Calculated properties

| crystal | symmetry | functional | single-crystal elastic constant C44 [GPa] | ν_VRH | hardness (Vickers, empirical estimate) [GPa] | isotropic aggregate VP [km/s] | isotropic aggregate VS [km/s] | ΘD (elastic) [K] |
|---|---|---|---|---|---|---|---|---|
| Ga4Al3Sb4As3 | R3m | PET-OMAD-S (machine-learned potential) | 26.41 | 0.271 | 4.460 | 4.389 | 2.462 | 275.0 |